First-principles data

r2SCAN+rVV10 on r2SCAN geometries run on interstitial Ti in a-SiOₓ with stoichiometry parameter x = 1.5, +1 charge state, average over supercells (remark: not checked against measurements; the glass is a bond-switching model; charge or spin leaves the guest in some cells; an electronic state is unsure) finished: energy barrier to migrate 10 Å from the most stable site = 1.47 eV
r2SCAN+rVV10 on r2SCAN geometries run on added W atom in a-GeSe, +1 charge state, average over supercells (remark: not checked against measurements; a learned potential made the glass; charge or spin leaves the guest in some cells; a saddle is unconfirmed; a lower path may be missing) finished: energy barrier to migrate 10 Å from the most stable site = 4.16 eV
HSE06 on r2SCAN geometries run on added Na atom in a-HfO₂, +1 charge state, average over supercells (remark: not checked against measurements; a learned potential made the glass; a lower path may be missing) finished: energy barrier to migrate 10 Å from the most stable site = 2.74 eV
r2SCAN+rVV10 on r2SCAN geometries run on excess Ni atom in borophosphosilicate glass with B/Si = 3/14 and P/Si = 2/14, +1 charge state, average over supercells (remark: not checked against measurements; the glass is a bond-switching model) finished: energy barrier to migrate 10 Å from the most stable site = 1.65 eV
r2SCAN run on added Ag atom in a-Ta₂O₅, +1 charge state, average over supercells (remark: not checked against measurements; a learned potential made the glass; a lower path may be missing) finished: energy barrier to migrate 10 Å from the most stable site = 1.43 eV
PBEsol on r2SCAN geometries run on added Ca atom in a-Ga₂O₃, +2 charge state, average over supercells (remark: not checked against measurements; a learned potential made the glass; a lower path may be missing) finished: energy barrier to migrate 10 Å from the most stable site = 3.13 eV
DD-PBE0 on r2SCAN geometries run on an extra Al atom in amorphous Hf2Si2O5N2, charge +1, mean over cells (remark: not checked against measurements; a learned potential made the glass; a lower path may be missing; charge or spin leaves the guest in some cells) finished: energy barrier to migrate 10 Å from the most stable site = 3.76 eV
DD-PBE0 on r2SCAN geometries run on added Ir atom in a-Zn₂SiO₄, 0 charge state, average over supercells (remark: not checked against measurements; a learned potential made the glass; charge or spin leaves the guest in some cells; an electronic state is unsure) finished: energy barrier to migrate 10 Å from the most stable site = 2.48 eV
DD-PBE0 on r2SCAN geometries run on added Ti atom in a-Si₄O₅N₂, +1 charge state, average over supercells (remark: not checked against measurements; a learned potential made the glass; an electronic state is unsure; a saddle is unconfirmed) finished: energy barrier to migrate 10 Å from the most stable site = 2.47 eV